SnGeSi2O8 (P1) by HSE06@PBE -> calculated band gap 5.04 eV
tetragonal lead titanium oxide (P4mm), at 5 GPa by PBE0 -> calculated band gap 3.45 eV
WMoO6 (Cmm2), started as Cmm2 (form 1) by HSE06@PBE -> calculated band gap 2.76 eV
Y2LiNaSe4 (Cm), using the NaLiY2S4 cell parameters by HSE06@PBE -> calculated band gap 1.87 eV